formula, symmetry, method, atomic volume [Å^3/atom]
Pr2Zr2O5Se2, I4/mmm, r2SCAN, 19
K2HgPo2, Ibam, r²SCAN+rVV10, 40
ThCo2P2, P4/nmm, r2SCAN, 15
Cu2HgGeSe2S2, C2, r2SCAN, 21
Na2BeSnF6, P1, r2SCAN, 14
SnN2F2, Cm, r²SCAN+rVV10, 19
RbCd2InBr6, C2/c, r²SCAN+rVV10, 34
CoZn5, Cmmm, r2SCAN, 13
RbK2OsO4, I-4m2, r2SCAN, 19
SrLa2Co, R3m, r2SCAN, 37
CuIn5Se8, P-42m, r²SCAN+rVV10, 27
YMn9Si4, I4/mcm, r2SCAN, 14